First-principles data

According to r2SCAN+D4, neutral oxygen in an interstitial position (O_i) in ordered Mg0.5Hg0.5Se (Pmn2_1) (32-atom supercell, referenced to the pure elements) has a defect formation energy of -0.87 eV.
According to r2SCAN, SrMg3C8 (Cm) has a formation energy from the elements of 0.21 eV/atom.
At the HSE06 level, a neutral N interstitial in Ag4Cu (C2/m) (30-atom cell) shows a D(E) averaged from about 0.4 eV below to about 0.4 eV above EF of 0.215 states/eV per atom.
According to PBEsol, a substitutional manganese impurity at the iridium site (Mn_Ir) in BaIrNiSi2 (I-4m2) (1 out of 5) has a substitution energy of 1.09 eV.
According to PBEsol, MnAlSi (P4/nmm) has a mean atomic volume of 13.6 Å3/atom.
According to HSE06, CsBiSTe (R3m) has a calculated maximum gap around the Fermi energy of 1.872 eV and a calculated ε(lowest unoccupied) − ε(highest occupied) of 1.872 eV.
According to TASK, an atomically thin sheet of BiSBr (P2_1/m) (2 layers thick) has a CBM depth below vacuum of 4.21 eV.
At the PBEsol level, PtPdAgGa (P4mm) shows a B0 of 174 GPa.
According to PBEsol, a substitutional tungsten impurity at the tantalum site (W_Ta) in LiCu2TaSe4 (P-42m) (1 out of 4) has a substitution energy of 2.37 eV.
At the MS-B86bl level, a substitutional mercury impurity at the copper site (Hg_Cu) in CuIn3As2Te2 (P-4m2) (1 out of 4) (remark: doubtful: it includes the strain energy of another functional's geometry) shows a substitution energy of 0.13 eV.
According to r2SCAN, the (110) Y2ScCu3 surface (P4/mmm) (t_film = 9.5 Å) has a D(E) averaged from about 0.2 eV below to about 0.2 eV above EF of 0.858 states/eV per atom.
According to PBEsol+D3(BJ), a substitutional silver impurity at the magnesium site (Ag_Mg) in MgIn2O4 (Imma) (1 out of 4) (remark: doubtful) has a total spin magnetic moment of the cell of 0.111 μB and a maximum local spin moment of 0.050 μB.
According to PET-MAD-S 1.6 (machine-learned potential), Te substituting for S (site 1 of 3) in HfSn3S4Se4 (P1) (1 in 12) (remark: doubtful: it includes the strain energy of another functional's geometry) has a substitution energy of 0.89 eV.
At the r2SCAN level, a substitutional antimony impurity at the germanium site (Sb_Ge) (site 1 of 2) in Zn3Ga2Ge3N8 (P-4) (with 8.33% antimony) shows a unit-cell parameter a of 4.551 Å, a unit cell dimension c of 8.928 Å, an average bond length at the dopant site (4 nearest neighbors) of 2.014 Å and a relative change in volume per atom of 1.629 %.
According to vdW-DF, a (100) film of MgAg2Cu (about 10 Å thick ({110} on the underlying tetragonal axes)) (remark: doubtful) has a WF of 3.71 eV.
According to vdW-DF2, a substitutional iridium impurity at the tin site (Ir_Sn) (site 1 of 2) in SnS2 (R-3m) (1 out of 12) has a total spin magnetic moment of the cell of 1 μB and a maximum local spin moment of 0.286 μB.
At the PBEsol level, Pb5SnS4Se2 (P-3m1) shows a mean atomic volume of 26.1 Å3/atom.
According to r2SCAN, Nb3Mo3Si2 (R32) has a mean atomic volume of 15.5 Å3/atom.
At the SOGGA level, a substitutional palladium impurity at the platinum site (Pd_Pt) in Mg5Rh4Pt (P4/mmm) (1 out of 4) shows a D(E) averaged from about 0.4 eV below to about 0.4 eV above EF of 0.643 states/eV per atom.
According to r2SCAN, Hf3SiC (Cmcm) has a D(E) averaged from about 0.4 eV below to about 0.4 eV above EF of 0.479 states/eV per atom.
At the HSE12s level, a neutral carbon-site vacancy (V_C) (site 2 of 6) in GeSi3C3Sn (P3m1) (simulation box of 48 atoms) shows a D(E) averaged from about 0.4 eV below to about 0.4 eV above EF of 0.103 states/eV per atom.
According to r2SCAN, Ge substituting for Si in CaLa2Si2 (P4/mbm) (1 in 12) has a D(E) averaged from about 0.4 eV below to about 0.4 eV above EF of 0.440 states/eV per atom.
According to PBEsol, the (11-20) AuGa surface (P6_3/mmc) (t_film = 3.8 Å) has a WF of 4.74 eV.
According to PBEsol, a substitutional manganese impurity at the cadmium site (Mn_Cd) in CdSnP2 chalcopyrite (1 out of 8) has a total spin magnetic moment of the cell of 5 μB and a maximum local spin moment of 3.909 μB.